Simulation summary

We ran rVV10 on In3Ga3SSe5 (space group Cm) and found that its theoretical band gap Eg is 0.21 eV. When Si substituting for Co in FeCo2Ga (space group Fm-3m) (1 in 16) is calculated with DFT (r2SCAN), the lattice parameter a is 5.694 Å, the average of the 8 shortest interatomic distances from the doping site is 2.518 Å and the ΔV/V (per-atom volumes) is 1.212 %. When a (111) film of Rh3Ga (about 13 Å thick, with Pt for the outermost Ga) is calculated with hybrid DFT (HSE06), the work function φ is 5.20 eV. We ran HSE06+D3(BJ) on a sheet of Nb3TeCl7 (space group P-3m1) (1 layer) (remark: doubtful) and found that its E_vac − E_VBM is 6.05 eV. We ran optB88-vdW on Hf_{Zr}⁰ (site 2 of 2) in monoclinic HfZr₂TaSe₈ (space group P2/m) (24-atom host supercell) and found that its density of states N(E) averaged over approximately EF ± 0.4 eV is 0.330 states/eV per atom. We ran DFT-PBEsol on a (110)-oriented slab of TiMnRhGe (thickness t ≈ 13 Å) and found that its theoretical band gap Eg is 0.00 eV. We ran HISS on a (100) slab of ScAlO₃ perovskite (space group Pnma) (7.8 Å thick film) and found that its electron affinity (EA) is 2.49 eV. When PtAuAgZn (space group P4mm) is calculated with OFR2, the theoretical band gap Eg is 0.00 eV. When a (112̄0) slab of rhombohedral KRhSe₂ (space group R3m) (7.7 Å thick film) is calculated with DFT (r2SCAN), the electron affinity (EA) is 3.21 eV. We ran SevenNet-0 (machine-learned potential) on Ga3NAsSb (space group Imm2) and found that its softest optical mode frequency at q = 0 (negative if unstable) is 48.63 cm⁻¹. We ran DFT-PBEsol on Zr substituting for Hf in HfSb2 (space group I4/mcm) (1 in 8) and found that its energy of substitution is -0.41 eV. We ran optPBE-vdW on a (100) film of MgHfBi (about 11 Å thick ({110} on the underlying tetragonal axes), with Al for the outermost Mg) and found that its theoretical band gap Eg is 0.00 eV.